Q: What does r2SCAN meta-GGA give for CaRhBi₂ in #129?
A: The mean density of states in a window of roughly ±0.2 eV centred on EF is 0.674 states/eV per atom.

Q: What does PBEsol+SOC give for Sr₄IrO₆ in #167?
A: The maximum spin magnetic moment on a single atom is 0.358 μ_B and the maximum absolute m_orb over all atomic sites is 0.307 μ_B.

Task: estimate the DFT-LDA result for the (010) surface of TiNiAl6 in C2/m (7.8 Å film).
Answer: work function 4.15 eV

Q: What does SCAN give for W_Nb (next to 2 As and 4 P) in TaNb₃As₂P₂ in #1 (1 in 9) (remark: doubtful: it includes the strain energy of another functional's geometry)?
A: The ΔE_sub is 1.58 eV.

Q: What does DFT (PBEsol) give for Ti₂Ni₂CuAl₅ in #127?
A: The compression modulus is 135 GPa.

Q: What does HSE06 hybrid DFT give for a (101)-cut slab of Mg₅Y (about 13 Å thick ({301} on the underlying tetragonal axes), with Ag for the outermost Mg)?
A: The calculated band gap is 0.00 eV.

Q: What does DFT (PBEsol) give for V_Cd⁰ (site 3 of 3) in Rh₂Cd₅ in #55 (28-atom cell)?
A: The mean density of states in a window of roughly ±0.4 eV centred on EF is 0.370 states/eV per atom.

Q: What does HSE06 hybrid DFT give for Zr₈Au (101) in #139 (11.6 Å film)?
A: The calculated band gap is 0.00 eV.

Task: estimate the r2SCAN+rVV10 result for In substituting for Zn in MnZnTi2O6 in R3 (1 in 4).
Answer: ΔE_sub 1.19 eV

Q: What does DFT (PBEsol) give for a neutral Cd interstitial in CdIn2GeN4 in I-42m (32-atom cell, from the pure elements)?
A: The defect formation enthalpy ΔHf is 5.55 eV.

Task: estimate the HSE06 hybrid DFT result for In_Ba⁰ in BaCu₂InS₄ in #121 (32-atom cell) (remark: doubtful: the average over energy may be far from the value at the Fermi level itself, and can even change the other way).
Answer: mean density of states in a window of roughly ±0.4 eV centred on EF 0.238 states/eV per atom

Task: estimate the r2SCAN+rVV10 result for an isolated sheet of manganese disulphide in #186 (1 layer).
Answer: E_f -0.80 eV/atom

Q: What does SevenNet-l3i5 (machine-learned potential) give for zinc-blende beryllium selenide in #216?
A: The longitudinal sound velocity vl (polycrystalline) is 5.693 km/s, the vt (polycrystal) is 3.179 km/s and the θD^el is 406.6 K.

Task: estimate the HSE06 hybrid DFT result for Ti₅TaRu₆ (001) in #71 (13.0 Å film).
Answer: calculated band gap 0.00 eV

Task: estimate the PBEsol+DMFT result for Mn2Al3Cd9 in C2.
Answer: highest long-lived on-site d-electron moment in the paramagnetic (PM) phase 3.174 μ_B and highest instantaneous on-site magnetic moment of the d electrons 3.354 μ_B

Task: estimate the DFT (PBEsol) result for AcCuF6 in R-3m.
Answer: effective mass of electrons 1.16 m_e